Simulation summary

[transition-state theory on rev-vdW-DF2//r²SCAN+rVV10] OH-terminated amorphous HfO2 (6.7 OH nm⁻²), reaction [C3H4F3S]* + Hf(NMe2)4 → NMe2* + [C3H4F3S]Hf(NMe2)3 (Hf(NMe2)4 = tetrakis(dimethylamido)hafnium) at a full inhibitor layer of CF3C2H4SH (bound by CF3C2H4SH + OH* → C3H4SF3* + H2O; 3.3 per nm²), 1.19 nm² surface unit cell, gas-phase pressure of 10 Pa (remark: not checked against measurements; from a constrained structure, not a true saddle; one patch of a glass that a learned potential made; with estimated vibrations): common logarithm of the forward reaction rate coefficient (per second, from the adsorbed state) at 250 °C = -11.3